With r2SCAN+rVV10, we obtain for Bi2HfO4S [P21/c] a minimum VB1–VB2 splitting over states near the VBM of 0.00 eV, a m_h* along the lightest direction of 0.50 m0, a splitting between the spin-up and spin-down valence band maxima of 0.00 eV and an energy separation between the highest and second-highest valence bands at the VBM k-point of 0.03 eV.
Calculations on Mg2Hf2(CN2)3N2 [R-3m] with r2SCAN meta-GGA yield a minimum VB1–VB2 splitting over states near the VBM of 0.76 eV, a m_h* along the lightest direction of 1.82 m0, a splitting between the spin-up and spin-down valence band maxima of 0.00 eV and an energy separation between the highest and second-highest valence bands at the VBM k-point of 0.84 eV.